Computed values

We ran PET-MAD-S 1.6 (machine-learned potential) on Lu2SbBi (space group R-3m) and found that its formation energy is -1.04 eV per atom.